Simulation summary

| compound | system | theory | remark | adsorption energy for molecular (undissociated) adsorption, negative if favourable [eV] |
|---|---|---|---|---|
| bare Ru(0001) | (ethylcyclopentadienyl)(pyrrolyl)ruthenium adsorbed on a full inhibitor layer of acetylacetone (enol) (bound by Hacac → C5H7O2* + ½ H2; 2.5 per nm²), less one molecule per cell,, 1.57 nm² cell | optB88-vdW//r2SCAN+rVV10 | not checked against measurements | -1.35 |
| clean (111) surface of copper | tris(dimethylamino)(methyl)silane adsorbed, 0.88 nm² supercell | RPBE//r2SCAN+rVV10 | not checked against measurements | 1.43 |
| non-crystalline SiO₂ with 4.1 surface OH groups per square nanometer | (2,4-dimethylpentadienyl)(ethylcyclopentadienyl)ruthenium adsorbed on a full inhibitor layer of bis(dimethylamino)dimethylsilane (bound by SiMe2(NMe2)2 + H* → SiC4H12N* + C2H7N; 2.1 per nm²), less one molecule per cell,, 1.45 nm² supercell | rev-vdW-DF2//r2SCAN+rVV10 | not checked against measurements; one patch of a glass that a learned potential made; the reference layer relaxed to a lower form; the slab has a lower form | -0.80 |
| non-crystalline Al₂O₃ with 7.2 surface OH groups per square nanometer | tricarbonyl(trimethylenemethane)ruthenium adsorbed on a full inhibitor layer of acetic acid (bound by AcOH + OH* → C2H3O2* + H2O; 5.4 per nm²), 1.11 nm² supercell | rev-vdW-DF2//r2SCAN+rVV10 | not checked against measurements; one patch of a glass that a learned potential made; the reference layer relaxed to a lower form; the slab has a lower form | -0.43 |